When Rb2ZrS3 in Cmcm, No. 63 is calculated with r2SCAN+rVV10, the ΔE_f is -1.74 eV per atom. We ran r2SCAN+rVV10 on NaTlIn2Cl4 in P2/m and found that its ΔE_f is -1.26 eV per atom. We ran r2SCAN+rVV10 on C12H11NO3 in Pc, No. 7 and found that its ΔE_f is -0.25 eV per atom. When Ni6AsP in Amm2 is calculated with DFT (r2SCAN), the ΔE_f is -0.24 eV per atom.